Q: What does PBEsol give for a lead substitutional on gallium (next to 6 Ga and 6 V) in trigonal V3MnGa2C2 (P3m1, trigonal) (x_Pb = 12.5%)?
A: The DOS near EF (about ±0.4 eV) is 0.670 states/eV per atom, the DOS spin polarization near EF is 5.10 %, the net spin magnetization integrated over the cell is 7.053 Bohr magnetons and the maximum site-projected spin moment is 1.575 Bohr magnetons.

Task: estimate the r2SCAN+SOC result for a zinc substitutional on molybdenum in α-molybdenum diboride (P6/mmm, hexagonal) (1 out of 8).
Answer: substitution energy E_sub 1.6 eV

Task: estimate the HSE06 result for a (010)-oriented surface of monoclinic SrAu2Sn2 (P21/m, monoclinic) (4.6 Å thick film) (remark: doubtful: it includes the strain energy of another functional's geometry).
Answer: surface energy γ 0.6 J/m2

Q: What does r²SCAN give for a manganese substitutional on niobium in 2H-niobium disulfide (1 out of 8) (remark: doubtful: the cells may be in different spin or electronic states, so their differences needn't come from the stated change)?
A: The DOS near EF (about ±0.4 eV) is 0.354 states/eV per atom, the DOS spin polarization near EF is -48.28 % and the net spin magnetization integrated over the cell is 3.13 Bohr magnetons.

Task: estimate the r²SCAN result for a (110)-oriented surface of orthorhombic MgScZr2 (Pmm2, orthorhombic) (5.1 Å thick film).
Answer: avg. NN distance rNN 2.936 angstrom, vertical distance between the film's topmost and bottommost nuclei 2.719 angstrom and separation of the closest pair of atoms 2.789 angstrom

Task: estimate the HSE03 result for a (100)-oriented surface of tetragonal Ta3Ge2 (P4/mbm, tetragonal) (10.2 Å thick film).
Answer: theoretical VBM–CBM gap 0.0 eV

Task: estimate the HSE06 result for a neutral missing indium atom (9-fold site) in monoclinic In5Ga2Sn4 (C2/m, monoclinic) (33 atoms per supercell, pure elements as reference) (remark: doubtful: it includes the strain energy of another functional's geometry).
Answer: E_f 0.2 eV

Task: estimate the r2SCAN-L result for a neutral Nb vacancy (site 1 of 5) in Nb12Pd3In (Pmmm) (32-atom cell).
Answer: DOS near EF (about ±0.4 eV) 1.060 states/eV per atom

Task: estimate the PBEsol+DMFT result for a lead substitutional on manganese in monoclinic Na3Mn2SbO6 (C2/m, monoclinic) (1 out of 6).
Answer: largest lasting magnetic moment of any d shell in the paramagnetic regime 4.864 Bohr magnetons and largest equal-time local magnetic moment of any d shell 4.877 Bohr magnetons

Q: What does r2SCAN+D3(BJ)-ATM give for InGa6As7 (Imm2)?
A: The theoretical largest eigenvalue gap in the neighborhood of the Fermi level is 0.778 eV and the theoretical energy gap between occupied and unoccupied states is 0.778 eV.

Task: estimate the HSE06 result for Pb substituting for Ga in Ta4GaTe4Se4 (F-43m) (1 in 4).
Answer: DOS near EF (about ±0.4 eV) 0.524 states/eV per atom

Q: What does r2SCAN-L give for a bismuth substitutional on zirconium in scheelite-type zirconium germanate (1 out of 8)?
A: The theoretical largest eigenvalue gap in the neighborhood of the Fermi level is 3.035 eV and the theoretical energy gap between occupied and unoccupied states is 0.000 eV.

Q: What does PBEsol give for a sodium substitutional on cerium in ceria (cerium dioxide) (1 out of 16)?
A: The net spin magnetization integrated over the cell is 2.994 Bohr magnetons and the maximum site-projected spin moment is 0.229 Bohr magnetons.

Task: estimate the HSE06 result for monoclinic Mn2FeCo5Ni12 (Pm, monoclinic).
Answer: theoretical VBM–CBM gap 0.0 eV

Task: estimate the PBEsol result for BiSb7 (R3m).
Answer: vt (polycrystal) 1.866 km/s and Debye temperature ΘD from the average sound velocity 197.2 K

Task: estimate the PBEsol result for a (010)-oriented surface of orthorhombic MnFe2Co8Ni (Cmm2, orthorhombic) (15.7 Å thick film).
Answer: avg. NN distance rNN 2.422 angstrom, vertical distance between the film's topmost and bottommost nuclei 14.18 angstrom and separation of the closest pair of atoms 2.403 angstrom

Q: What does PBEsol give for a (110) thin film of MgIrZn (around 9 angstroms thick, outermost magnesium swapped out for aluminum)?
A: The work function Φ is 4.8 eV.

Q: What does r²SCAN give for tetragonal W2RuNi (P4/mmm, tetragonal)?
A: The DOS near EF (about ±0.4 eV) is 0.557 states/eV per atom.

Task: estimate the r2SCAN+SOC result for Mg3PtAu2 (P4/mmm) (remark: doubtful: it includes the strain energy of another functional's geometry).
Answer: formation energy from the elements -0.7 eV atom⁻¹

Q: What does PBEsol give for rhombohedral CaLaAsSe (R3m, rhombohedral)?
A: The formation energy from the elements is -1.7 eV atom⁻¹.

Task: estimate the PBEsol result for a strontium substitutional on yttrium in rhombohedral Y2C3N6 (R-3c, rhombohedral) (1 out of 8).
Answer: net spin magnetization integrated over the cell 1 Bohr magnetons and maximum site-projected spin moment 0.042 Bohr magnetons

Task: estimate the r²SCAN result for a germanium substitutional on nitrogen (site 5 of 7) in rhombohedral In6AlN7 (R3m, rhombohedral) (x_Ge = 14.3%).
Answer: lattice constant a 3.499 angstrom, lattice constant c 64.00 angstrom, average distance from the dopant site to its 4 nearest neighbors 2.648 angstrom and relative change in volume per atom 8.800 %

Q: What does PBEsol give for an antimony substitutional on silicon in trigonal Co3Si2 (P-3m1, trigonal) (1 out of 12)?
A: The DOS near EF (about ±0.4 eV) is 0.495 states/eV per atom.

Q: What does TM give for a neutral missing calcium atom in hexagonal Ca2HfIr3 (P63/mmc, hexagonal) (cell size N_atoms = 36)?
A: The DOS near EF (about ±0.4 eV) is 0.610 states/eV per atom.